First-principles data

## FeMoCo16 (space group C2/m)
PBEsol results
energy of formation: 0.04 eV per atom

## GaAlNSb (space group P3m1)
LDA results
density of states within about 0.2 eV of the Fermi level: 0.344 states/eV per atom

## AuSe2Br6 (space group P-1), pressurized to 2 GPa
r2SCAN+D3(BJ) results
lattice constant a: 4.024 Å
lattice constant b: 7.569 Å
lattice constant c: 8.648 Å
density: 5.542 g/cm³
mean distance to the nearest neighbour: 2.405 Å
shortest distance from Br to its first shell of neighbours: 2.330 Å

## TaTi2O6 (space group P-31m), P-31m configuration, 33% heteroatomic pairs
PBEsol results
density of states within about 0.4 eV of the Fermi level: 0.544 states/eV per atom
spin polarisation near the Fermi level: 16.72 %
largest spin moment on one atom: 0.231 μB